Calculated properties

| crystal | symmetry | system | theory | remark | result |
|---|---|---|---|---|---|
| CoBeB | P21/m | - | DFT (r2SCAN) | - | atomic volume 7.7 Å^3/atom |
| TiV2O4 | Imma | (013)-oriented surface | r2SCAN+U | may be polar | surface energy per unit area 1.36 J m⁻² |
| Cu2Mg2O3 | I41/amd | - | DFT (r2SCAN) | - | atomic volume 12.6 Å^3/atom |
| BaPt5In2 | Amm2 | - | DFT (r2SCAN) | - | atomic volume 20.3 Å^3/atom |
| TlRuO4 | P2 | - | DFT (r2SCAN) | - | atomic volume 12.9 Å^3/atom |
| Ti2MnIr | Fm-3m | double counting: fixed, bands: r2scan, kelvin: 600 | r2SCAN+DMFT at 600 K with a fixed double counting, paramagnetic | - | gap in the paramagnetic DMFT spectral function 0.0 eV; DFT+DMFT mass enhancement factor 1.11 |
| AgHg2InTe4 | P-42m | (001)-oriented surface | r2SCAN+rVV10 | - | surface energy per unit area 0.22 J m⁻² |
| NaAgXeO2 | P-1 | - | DFT (r2SCAN) | - | ΔE_f -0.13 eV per atom |
| SrCa3Pb2Sn2Po6Te2 | Fmmm | (001)-oriented surface | DFT (r2SCAN) | - | surface energy per unit area 0.26 J m⁻² |
| Ca2GaSnN3 | P4/nmm | - | DFT (r2SCAN) | - | atomic volume 15.5 Å^3/atom |
| La2Rh3Ge | R-3m | (20-25) surface | DFT (PBEsol) | - | work function φ 3.27 eV |
| Ta2O3I4 | C2/m | - | r2SCAN+D4 | - | atomic volume 27.9 Å^3/atom |
| LiV3Mo6N12 | P21/c | - | DFT (PBEsol) | - | ρ 7.06 g cm⁻³; energy above the convex hull of competing phases 28 meV atom⁻¹; N(E_F) 0.44 per eV per atom |
| CrTaO4 | I41md | - | r2SCAN+U | - | largest site-resolved magnetic moment 2.44 μ_B; saturation magnetisation μ_0M_s 0.00 T; energy of the lowest non-ferromagnetic order relative to the ferromagnetic state -1 meV per magnetic atom |
| CuMg4O5 | C2/m | - | r2SCAN+U | - | atomic volume 9.3 Å^3/atom |
| AcCoNi2 | R-3m | - | DFT (PBEsol) | - | atomic volume 17.7 Å^3/atom |